Calculated properties

crystal	symmetry	case	functional	remark	result
reaction Co(iPr-amd)2(g) + 9 H2(g) → Co(s) + 4 HCN(g) + 12 CH4(g)	-	iPr-amd: N,N'-diisopropylacetamidinate	rev-vdW-DF2	this method missed its lab check, putting depositions too far uphill	ZPE-uncorrected reaction energy (electronic energies only) -2.42 eV; reaction free energy ΔG(T = 200 °C, pi = 1 bar for each gas) -7.17 eV; reaction free energy ΔG(T = 300 °C, pi = 1 bar for each gas) -8.25 eV; reaction free energy ΔG(T = 400 °C, pi = 1 bar for each gas) -9.28 eV
Nb₂N	P-31m, trigonal	Mo at the Nb position (Mo(Nb))	PBEsol on r²SCAN geometries	not checked against measurements	Mo impurity formation energy, referenced to bulk Mo and bulk Nb 0.99 eV
HCl(ads) on bare α-phase MoO₃(010)	-	molecularly adsorbed at 0.77 per nm²	HSE06-D3//r²SCAN+rVV10	not checked against measurements	ΔE_ads (negative means binding) -0.19 eV
gaseous InH2(AsH3)	-	name: (arsine)dihydridoindium	ωB97M-V//ωB97X-D3(BJ)	-	positive-ion energy change on relaxing from the neutral's geometry -0.91 eV; ΔE_relax (anion, neutral geometry → anion geometry) -0.54 eV
a-GaZnO (Ga:Zn = 1:1)	-	O atom (neighbours Ga at 1.88 Å (which has 4 O), Zn at 1.93 Å (4 O), Ga at 1.96 Å (5 O)), no defects, quench #1	r²SCAN	not checked against measurements; a learned potential made the glass	initial-state O 1s core-level shift (CLS) from the mean O binding energy in the defect-free film -0.15 eV
NH₂/H-terminated AlN(10-10) (one NH₂ per surface Al, one H per surface N)	-	reaction NH2* + H2S → SH* + NH3 (surface group's replacement), in-plane supercell area of 0.93 nm²	r²SCAN+rVV10	-	shift in the cell's dipole toward the vacuum after the step and purge of any gaseous product, referenced to the pre-step surface -0.23 e Å
CuAl₂(001) (θ phase, Al termination) with S on one top-plane Al site	-	-	BEEF-vdW on rescaled rev-vdW-DF2 geometries	the same calculation in rev-vdW-DF2 missed its lab check on pure metals; metastable, as the impurity lies lower away from the site	substitution energy ΔE_sub (S reservoir: H₂S gas minus H₂, Al reservoir: solid Al) -0.56 eV; segregation energy E_seg with respect to the same type of site at a depth of 4.7 Å (negative if this site is favoured) -1.24 eV
amorphous In₂O₃	-	O atom (bonded to 4 In at 2.06 to 2.26 Å), no defects, quench #2	HSE06 on r²SCAN geometries	such values missed their lab check; a learned potential made the glass	¹⁷O quadrupole coupling constant (C_Q) -3.62 MHz
otherwise H-saturated Si(110)	-	reaction Ge2H6(g) → Ge2H5* + H* (dissociative adsorption) at two top atoms that surface each other across a trough (bare Si and bare Si), A = 1.25 nm² per surface cell	transition-state theory on RPBE//r²SCAN+rVV10	r2SCAN+rVV10 missed its lab check on barriers; a barrierless path may exist	log10 r (r in s⁻¹ per free site), from the gas phase at 1 Torr and 400 °C -1.1; log10 r (r in s⁻¹ per free site), from the gas phase at 1 Torr and 600 °C -0.5; log10 r (r in s⁻¹ per free site), from the gas phase at 1 Torr and 800 °C -0.1; log10 r (r in s⁻¹ per free site), from the gas phase at 1 Torr and 1000 °C 0.3
amorphous In-Ga-Zn-O (In:Ga:Zn = 1:3:2)	-	Ga atom (bonded to 4 O; 3.28 Å from the defect) at interstitial H (charge -1; as H on metal; nearest metals Zn at 1.7 Å, Zn at 1.7 Å, Zn at 2.4 Å, Zn at 3.1 Å and In at 3.1 Å)	r²SCAN	not checked against measurements; a learned potential made the glass; usually not the lowest form at this charge; without the cell's charged background, about 0.2 eV higher per unit of positive charge; with the core hole its sign may differ	initial-state Ga 1s core-level shift (CLS) from the mean Ga binding energy in the defect-free film -0.12 eV; initial-state ΔBE(Ga 1s) vs. the same atom without the defect -0.07 eV
gas-phase ion-pair formation e⁻ + MoCl3(NEtMe) → MoCl3⁻ + NEtMe⁺ (rearranged) + e⁻	-	-	PBE0-D3(BJ)//ωB97X-D3(BJ)	not checked against measurements	0 K thermochemical limit for the reaction 5.72 eV
a-InGaO (In:Ga = 1:1)	-	In atom (bonded to 5 O; 3.15 Å from the defect) at an O vacancy holding two H (charge 0; as two H on metals; the missing O was bonded to 2 In and 1 Ga; nearest metals Ga at 1.9 Å, In at 2.1 Å, In at 2.2 Å, Ga at 3.6 Å and In at 3.7 Å)	HSE06 on r²SCAN geometries	such values missed their lab check, which had only other elements; a learned potential made the glass	¹¹⁵In quadrupolar coupling constant C_Q -245 MHz
formation of TiBr* and HBr* from TiBr₂* and H* on the Si-terminated (021) surface of C49-TiSi₂ (lattice constants a < c < b)	-	-	r²SCAN+rVV10//rev-vdW-DF2	this method puts whole depositions too far uphill	ΔEr (each adsorbed species calculated separately) 1.60 eV
clean Mo(110) surface	-	Cl atom (bonded to 3 Mo of the surface; one of 2 alike) of reacted SiCl2 (split into Si (on Mo) and 2 × Cl (on Mo)), adsorbed at an areal density of 0.89/nm²	PBEsol ΔSCF on r²SCAN+rVV10 geometries	not checked against measurements; other products may be lower	Cl 2p3/2 core-electron binding energy shift (ΔCEBE) relative to Cl bound to Si in an isolated SiCl₂ molecule once the adsorbate-free substrate's work function is added -2.02 eV
gaseous Pb(OH)⁻	-	triplet, anion of: hydroxolead	ωB97M-V//ωB97X-D3(BJ)	the singlet is spin-contaminated, so the true gap is probably about twice this	singlet–triplet splitting ΔEST (singlet minus triplet, no ZPE) 0.16 eV
amorphous In-Ga-Zn-O (In:Ga:Zn = 3:1:2)	-	interstitial H (charge +1)	r²SCAN	not checked against measurements; a learned potential made the glass; without the cell's charged background, about 0.2 eV higher per unit of positive charge; with the core hole its sign may differ; some sites aren't minima in HSE06; some sites include a lasting rearrangement of the glass	O 1s core-level shift ΔEB in the initial-state approximation, averaged over O within 4 Å of the defect excluding hydroxyl groups and referenced to those atoms without the defect (mean value for 22 sites) 0.07 eV; minimum over 22 defect sites of the mean initial-state O 1s core-level binding-energy shift of non-hydroxyl O atoms within 4 Å of the defect, relative to the same atoms without the defect -0.08 eV; O 1s core-level shift ΔEB in the initial-state approximation, averaged over O within 4 Å of the defect excluding hydroxyl groups and referenced to those atoms without the defect (highest value among 22 sites) 0.26 eV
a-SiC:H with 42 at.% H (modeled as Si₄₀C₄₄H₆₀)	-	reaction Si-CH3 + H2O → Si-OH + CH4 of one molecule with one Si-CH3 bond, at one 1.89 Å bond picked for a low product, with the attacked Si bonded to 3 C and 1 Si, and the leaving C to 3 H and 1 Si at angles of 107°, 107° and 119° to the bond	r²SCAN+rVV10	this method missed its lab check on reaction energies; the glass is a bond-switching model	ΔE_rxn (vs. free molecule + empty glass, by-product removed to the gas phase, negative = favourable) -1.33 eV
the aqueous cleavage of the Si-H bond of Si-H at a corner of a ten-atom cage cut from silicon and capped with H, as on a (111) face (a cluster model of silicon) by water	-	3 further explicit waters, in pure water, associative path	r²SCAN-D4/SMD//B3LYP-D4	this method missed its lab check; in ωB97M-V/SMD it lies below a neighboring minimum, so is no barrier from that side	Gibbs free energy of the first transition state (Si-O bond formation and 2 H transfers) relative to the separated reactants at 25 °C 101.4 kJ/mol
silylated amorphous SiO₂ at coverages of 2.1 nm⁻² for OSi(CH3)3 and 2.1 nm⁻² for OH	-	band of the O-H stretch of hydrogen-bonded OH bonded to Si (one mode per cell), in-plane cell area of 1.5 nm²	rev-vdW-DF2	such values missed their lab check in r2SCAN+rVV10; one small patch, and a learned potential made the glass	vibrational frequency in the harmonic approximation 3373 1/cm
a-InZnO (In:Zn = 1:5)	-	Zn atom (bonded to 4 O; 3.66 Å from the defect) at an O vacancy (charge 0; the missing O was bonded to 1 In and 4 Zn; nearest metals Zn at 1.7 Å, Zn at 1.7 Å, In at 2.3 Å, Zn at 2.3 Å and Zn at 2.4 Å)	r²SCAN	not checked against measurements; a learned potential made the glass; it may ionize in a larger cell; with the core hole its sign may differ	initial-state Zn 1s core-level shift (CLS) from the mean Zn binding energy in the defect-free film 0.10 eV; initial-state ΔBE(Zn 1s) vs. the same atom without the defect 0.02 eV
aqueous cleavage of the Si-O bond of Si(CH=CH2)(OH)2-OSiH3 (a cluster model of a low-k film or a silane's monolayer) by water	-	associative reaction in pure water with 3 more waters included explicitly	PBE0-D3(BJ)/SMD//B3LYP-D4	this method missed its lab check	free energy of activation ΔG_act (25 °C, max. rise from reactants or any prior minimum) 93.9 kJ/mol; log10 k (Eyring, per bond, k in s⁻¹, 25 °C, pure water) -3.7
HF/wz-ZnO(10-10) adsorption system (1.5 molecules nm⁻², initially bare surface)	-	surface area of 1.34 nm² per cell	r²SCAN+rVV10	-	mean net atomic charge (Bader) before modification, surface Zn that gains 1 added F neighbours 1.24 e; q_Zn from Bader analysis, averaged over surface Zn with 1 bonded added F, after modification 1.36 e; mean Zn–O back-bond length before modification, for back bonds that stay intact, surface Zn bonded to 1 of the added F 1.888 Å; mean interatomic distance along intact Zn–O back bonds in the modified surface, for surface Zn binding 1 added F 1.980 Å
clean (110) surface of NiAl	-	surface Al atom (bonded to 6 Ni and 4 Al, and to O of the adsorbate; 0.1 Å above the adsorbate-free surface's top heavy atom; one of 2 alike) beside intact adsorbed W(CO)6, adsorbed at an areal density of 1.08/nm²	r²SCAN on r²SCAN+rVV10 geometries	at best metastable, as a reacted form is lower	net Bader charge of the aluminum atom in the ground state 1.83 e; Bader charge on Al in the core-hole state, including the charge of the hole 0.48 e
gas-phase dissociation BCl2(SMe) → BCl(SMe) + Cl	-	-	r²SCAN-D4//ωB97X-D3(BJ)	not checked against measurements	0 K bond dissociation energy 4.90 eV